{"formula": "In₃PAsSb(100) slab", "sg": "Imm2", "case": "thickness t = 8.7 Å", "xc": "LDA", "remark": "doubtful: it includes the strain energy of another functional's geometry", "surface energy [J/m²]": 0.6}